| Compound | Space group | Functional | Calculated energy gap [eV] |
|---|---|---|---|
| UNaS3 | P2_1/m | r²SCAN+rVV10 | 1.0 |
| PtCsH2F8 | P-1 | HSE06 | 1.8 |
| SnIn2ZnSb4 | I-42m | HSE06 | 0.4 |
| Al2TeSe2 | I4_1md | HSE06 | 3.3 |